Relaxed structures from a DFT study of HfCpCl3 adsorbed on Hf/N-terminated HfN(100)

They can include metastable forms and reference structures, such as a clean host or a free molecule. Learned potentials proposed many of the starting structures, and made any amorphous part.

A slab (C5Cl3H5Hf41N40), relaxed in rev-vdW-DF2 with the first 40 atoms held:
94
Lattice="10.1277 0 0 0 10.1277 0 0 0 25" pbc="T T F"
N 0.01 0 6
Hf 5.074 0 6
N 3.048 1.013 6
Hf 8.112 1.013 6
Hf 1.023 2.026 6
N 6.087 2.026 6
Hf 4.061 3.038 6
N 9.125 3.038 6
N 2.035 4.051 6
Hf 7.099 4.051 6
Hf 0.01 5.064 6
N 5.074 5.064 6
Hf 3.048 6.077 6
N 8.112 6.077 6
N 1.023 7.089 6
Hf 6.087 7.089 6
N 4.061 8.102 6
Hf 9.125 8.102 6
Hf 2.035 9.115 6
N 7.099 9.115 6
Hf 0.01 0 8.265
N 5.074 0 8.265
Hf 3.048 1.013 8.265
N 8.112 1.013 8.265
N 1.023 2.026 8.265
Hf 6.087 2.026 8.265
N 4.061 3.038 8.265
Hf 9.125 3.038 8.265
Hf 2.035 4.051 8.265
N 7.099 4.051 8.265
N 0.01 5.064 8.265
Hf 5.074 5.064 8.265
N 3.048 6.077 8.265
Hf 8.112 6.077 8.265
Hf 1.023 7.089 8.265
N 6.087 7.089 8.265
Hf 4.061 8.102 8.265
N 9.125 8.102 8.265
N 2.035 9.115 8.265
Hf 7.099 9.115 8.265
Hf 5.064 0.025 10.524
Hf 8.095 1.015 10.507
Hf 1.052 2.028 10.525
Hf 7.065 4.042 10.512
Hf 0.018 5.051 10.51
Hf 3.055 6.044 10.511
Hf 6.08 7.075 10.508
Hf 9.124 8.096 10.526
Hf 2.041 9.123 10.517
N 0.005 0.002 10.556
N 3.054 1.02 10.591
N 6.085 2.026 10.569
N 9.122 3.035 10.564
N 2.033 4.046 10.567
N 5.072 5.066 10.582
N 8.107 6.059 10.557
N 1.033 7.088 10.561
N 4.059 8.093 10.562
N 7.09 9.115 10.557
Hf 4.06 3.036 10.657
Hf 9.117 3.033 12.693
Hf 8.119 6.086 12.693
Hf 1.008 7.082 12.697
Hf 4.066 8.09 12.689
Hf 7.107 9.1 12.694
Hf 10.119 10.111 12.693
Hf 3.034 0.982 12.843
N 8.134 0.997 12.782
N 0.979 2.004 12.811
Hf 6.109 1.995 12.829
Hf 1.998 4.054 12.828
N 7.115 4.057 12.768
N 10.106 5.068 12.784
N 3.043 6.091 12.766
N 6.09 7.097 12.795
N 2.025 9.082 12.81
N 5.082 10.08 12.813
N 4.072 3.061 12.909
Hf 5.083 5.075 12.86
N 9.122 8.095 12.861
H 2.509 9.941 14.899
Hf 3.926 2.783 15.183
Cl 6.447 2.146 15.347
Cl 1.907 4.425 15.341
Cl 5.099 5.124 15.42
C 2.859 0.586 15.598
H 1.018 1.815 15.943
H 4.942 10.044 16.067
C 2.024 1.543 16.249
C 4.092 0.544 16.314
C 2.754 2.111 17.325
C 4.031 1.495 17.364
H 2.4 2.897 17.987
H 4.831 1.722 18.065

A slab (C5Cl3H5Hf41N40), relaxed in rev-vdW-DF2 with the first 40 atoms held:
94
Lattice="10.1277 0 0 0 10.1277 0 0 0 25" pbc="T T F"
N 0.01 0 6
Hf 5.074 0 6
N 3.048 1.013 6
Hf 8.112 1.013 6
Hf 1.023 2.026 6
N 6.087 2.026 6
Hf 4.061 3.038 6
N 9.125 3.038 6
N 2.035 4.051 6
Hf 7.099 4.051 6
Hf 0.01 5.064 6
N 5.074 5.064 6
Hf 3.048 6.077 6
N 8.112 6.077 6
N 1.023 7.089 6
Hf 6.087 7.089 6
N 4.061 8.102 6
Hf 9.125 8.102 6
Hf 2.035 9.115 6
N 7.099 9.115 6
Hf 0.01 0 8.265
N 5.074 0 8.265
Hf 3.048 1.013 8.265
N 8.112 1.013 8.265
N 1.023 2.026 8.265
Hf 6.087 2.026 8.265
N 4.061 3.038 8.265
Hf 9.125 3.038 8.265
Hf 2.035 4.051 8.265
N 7.099 4.051 8.265
N 0.01 5.064 8.265
Hf 5.074 5.064 8.265
N 3.048 6.077 8.265
Hf 8.112 6.077 8.265
Hf 1.023 7.089 8.265
N 6.087 7.089 8.265
Hf 4.061 8.102 8.265
N 9.125 8.102 8.265
N 2.035 9.115 8.265
Hf 7.099 9.115 8.265
Hf 5.099 0.01 10.525
Hf 0.99 2.018 10.511
Hf 4.069 3.032 10.517
Hf 7.102 4.022 10.525
Hf 10.126 5.056 10.511
Hf 3.042 6.078 10.525
Hf 6.089 7.106 10.507
Hf 9.116 8.136 10.512
Hf 2.022 9.122 10.508
N 0.012 0.002 10.582
N 3.04 1.014 10.561
N 6.094 2.02 10.592
N 9.12 3.041 10.567
N 2.034 4.041 10.561
N 5.076 5.068 10.556
N 8.109 6.08 10.564
N 1.006 7.094 10.557
N 4.061 8.111 10.557
N 7.1 9.116 10.568
Hf 8.11 1.013 10.657
Hf 3.037 1.007 12.689
Hf 2.029 4.065 12.697
Hf 5.058 5.082 12.692
Hf 8.107 6.084 12.693
Hf 1.032 7.082 12.693
Hf 4.046 8.095 12.694
N 1.038 2.03 12.767
Hf 6.057 2.04 12.844
N 4.029 3.049 12.81
Hf 9.128 3.076 12.828
N 7.078 4.094 12.812
N 0.015 5.096 12.785
N 6.071 7.067 12.782
N 9.131 8.086 12.768
N 2.043 9.111 12.796
Hf 7.069 9.092 12.828
N 5.027 10.119 12.814
N 8.136 1.001 12.909
N 3.042 6.08 12.86
Hf 0.022 10.118 12.86
H 4.904 2.585 14.907
Hf 7.859 1.145 15.184
Cl 9.499 3.165 15.342
Cl 7.219 8.753 15.346
Cl 0.071 10.1 15.421
C 5.672 2.223 15.605
H 6.912 4.052 15.973
H 4.985 0.141 16.052
C 5.619 0.984 16.31
C 6.632 3.045 16.269
C 7.193 2.3 17.338
C 6.568 1.027 17.362
H 7.98 2.642 18.005
H 6.788 0.218 18.055
